Q: What does DFT (r2SCAN) give for FeIr₅ [P4/mmm]?
A: The elastic constant C11 is 634 GPa, the elastic constant C12 is 141 GPa, the elastic constant C13 is 222 GPa, the elastic constant C33 is 501 GPa, the elastic constant C44 is 228 GPa and the elastic constant C66 is 163 GPa.